DFT results

PBEsol on r2SCAN+rVV10 geometries predicts that a free-standing (010) film of 6 cation layers cut from polar orthorhombic (Pca21) Hf0.5Zr0.5O2 (polar axis c, Hf and Zr in alternate planes, 2×1 cell, bare, doped with 2 N for O and 1 O vacancy per 53 Å² cell, dopants in the second cation layer) (remark: not checked against measurements) has a reaction energy for N doping by NH3 with H2O given off of 2.375 eV per N and a change in vacuum-level offset upon doping (face nearer the dopants minus far face) of -0.29 eV.